Simulation summary

| Compound | Symmetry | System | Theory | Remark | CBM depth below vacuum [eV] |
|---|---|---|---|---|---|
| BaHfN2 | P4/nmm | (100) facet, BaHfN2-terminated, with BaHfN2 beneath, from the bulk band edges | r2SCAN | - | 1.2 |
| BaAu2Se2 | I4_1/amd | (110) facet, terminated by a half layer of Au, with BaSe2 beneath, from the bulk band edges | HSE06 | - | 3.8 |
| Ba3Sc2O5F2 | I4/mmm | (100) facet, Ba3Sc2O5F2-terminated, with Ba3Sc2O5F2 beneath, from the bulk band edges | r2SCAN | - | -0.2 |
| Ba2CaWO6 | I4/m | (001) facet, terminated by a half layer of Ba, with O beneath, from the bulk band edges | r2SCAN | - | 0.9 |
| EuCuTeF | P4/nmm | (102) facet, CuF-terminated, with Te beneath, from the bulk band edges | HSE06 | - | 2.0 |
| Mg2GaVN4 | Pmn21 | (110) surface, ending in Ga over N, from the bulk band edges | HSE06 | - | 1.9 |
| Mg3Ta6O11 | P-3m1 | (01-11) facet, terminated by a half layer of Mg, with Ta4O5 beneath, from the bulk band edges | r2SCAN | - | 3.4 |
| AgMg2GaTe4 | I-42m | (110) facet, Te-terminated, with 2 Mg beneath, from the bulk band edges | r²SCAN+rVV10 | - | 3.9 |
| CaZrGeO5 | P-1 | (100) facet, GeO-terminated, with O beneath, from the bulk band edges | r2SCAN | - | 4.4 |
| scheelite ThGeO4 | - | (110) facet, terminated by 2 O, with ThGe beneath, from the bulk band edges | HSE06 | - | 1.9 |
| ErMn2O5 | Pbam | (010) facet, Er-terminated, with 2 O beneath, from the bulk band edges | r²SCAN+U | 4f levels left out | 2.9 |
| MgZn2S3 | Cmc2_1 | (110) facet, Zn2S2-terminated, with MgZnS2 beneath, from the bulk band edges | r2SCAN | - | 3.3 |
| RuIn3 | P42/mnm | (001) surface, ending in In over In, from the bulk band edges | r2SCAN | - | 3.5 |
| Ag2CdSiO4 | I-4 | (110) facet, terminated by a half layer of AgCd, with O beneath, from the bulk band edges | HSE06 | - | 4.2 |
| Mg3TeSe2 | Cc | (33-1) facet, Mg-terminated, with Mg2TeSe2 beneath, from the bulk band edges | HSE06 | - | 3.2 |
| ZnAl4O7 | C2/c | (201) facet, Al-terminated, with O, Al and 2 O beneath, from the bulk band edges | HSE06 | - | 2.5 |
| ordered Hg0.25Cd0.75Te | P-43m | (100) facet, terminated by Hg (out of HgCd), with 2 Te beneath, from the bulk band edges | HSE06 | - | 4.3 |
| Ba2InRuO6 | Fm-3m | (100) surface, ending in O over 2 Ba, from the bulk band edges | HSE06 | - | 1.7 |
| Mg3HgTe4 | P-43m | (210) surface, ending in Hg (out of MgHg) over half a plane of Te, half a plane of Mg and 2 Te, from the bulk band edges | HSE06 | - | 3.9 |
| MgCl2·H2O | Pnma | (001) facet, H-terminated, with O beneath, from the bulk band edges | HSE06 | - | 0.5 |
| La2Ti2SiO9 | C2/m | (010) facet, terminated by Ti (out of TiO4), with 4 O (out of TiO4) and O beneath, from the bulk band edges | HSE06 | - | 3.4 |
| Cs4MnAs2S8 | P-1 | (001) surface, ending in Cs over 2 S, from the bulk band edges | HSE06 | - | 1.2 |
| Ba3Cu3Sc4O12 | I4/mcm | (100) surface, ending in 2 O over Cu, from the bulk band edges | HSE06 | - | 4.0 |
| RbBF4 | Pnma | (100) surface, ending in Rb over F, from the bulk band edges | r2SCAN | - | -0.5 |